Simulation summary

As4Cs2In2K2Mg in C2/m
functional: r2SCAN+rVV10
formation energy: -0.68 eV/atom

AgBHg2Se4 in P1, treated as non-magnetic
functional: r2SCAN+rVV10
formation energy: -0.17 eV/atom

GeInNaSe4 in I222
functional: r2SCAN+rVV10
formation energy: -0.69 eV/atom

DyMgNi4 in F-43m
functional: r²SCAN
formation energy: -0.36 eV/atom

AuCa7O16Sr8 in C2/m
functional: r2SCAN0
formation energy: -2.81 eV/atom

ScTc2Ti2 in R-3m
functional: r²SCAN
formation energy: -0.34 eV/atom

Chevrel-phase Mo6NiTe8 in P-1
functional: r²SCAN
formation energy: -0.19 eV/atom

MoO2 in Pbcn
functional: r2SCAN+U
formation energy: -2.00 eV/atom
lab value: MoO2 (P21/c): formation enthalpy -588.9 kJ/mol (298 K)

W5Si3-type Cr5Si3
functional: r²SCAN
formation energy: -0.19 eV/atom
lab value: formation enthalpy -64 kcal/mol (298 K)

Li15MnO7N in Pm
functional: r²SCAN
formation energy: -1.65 eV/atom

TiSi2N4 in P21/m
functional: r²SCAN
formation energy: -1.30 eV/atom

Ga5Hf5Os8 in Cmmm
functional: r²SCAN
formation energy: -0.51 eV/atom

α-CaAlF5 in C2/c
functional: r²SCAN
formation energy: -4.03 eV/atom

PbTa13W6 in I4/mmm
functional: GGA-PBEsol
formation energy: -0.03 eV/atom

PbBi7PdGa15O36 in P1
functional: r2SCANh
formation energy: -1.76 eV/atom

Al2As3Mn in R3m
functional: r²SCAN
formation energy: -0.41 eV/atom